Q: What does HSE06 give for Cu vacancy in Cu2BeSiS4 in I-42m?
A: The (0/−1) acceptor level above the valence band is 0.15 eV and the (0/−1) acceptor level below the conduction band is 2.56 eV.